SiCl2I2_ad → SiClI2_ad + Cl_ad on δ-Ni2Si (100) (Ni-terminated, axes b < a < c) was studied in harmonic transition-state theory on rev-vdW-DF2 (remark: this method missed its lab check on barriers; a bond is so stretched that an adsorbate may be little more than its pieces; the saddle is mainly another motion than the bond's breaking), where its common logarithm of the rate constant of the back reaction in s⁻¹ per site, at 300 °C and unit coverages equals -3.7.